pristine W(110) compared to a-HfO2 with a surface OH density of 6.7 per nm², initial uptake of tetrakis(tert-butoxo)hafnium after the inhibitor butanal (100 Pa; a full layer wherever it stays), precursor partial pressure 10 Pa | transition-state theory on r²SCAN+rVV10 (no better than guessing on published processes) (remark: this method missed its lab check on sticking probabilities; first steps on ideal surfaces, not a film's selectivity; one patch of a glass that a learned potential made; this approach missed its lab check on selectivity; uptake on HfO2 is rough; uptake on W(110) may be too high) | orders of magnitude by which uptake on W(110) is faster than on HfO2 at 150 °C: -30.3 | orders of magnitude by which uptake on W(110) is faster than on HfO2 at 250 °C: -26.7 | orders of magnitude by which uptake on W(110) is faster than on HfO2 at 350 °C: -24.1